The Y-Zn pair (Y_Al–Zn_Al) in α-alumina (space group R-3c, No. 167) (charge +2, spin 3/2, about C1 symmetry, nucleus: O with 2 Al at 1.89 to 1.90 Å, 1 Zn at 2.05 Å and 1 Y at 2.12 Å, 2.61 Å from the atom with the most spin) was studied in DD-PBE0 on HSE06 geometries (remark: the ground state is unsure; the sign means little, as η is near 1), where its ¹⁷O nuclear quadrupole coupling e²Qq/h equals 3.38 MHz.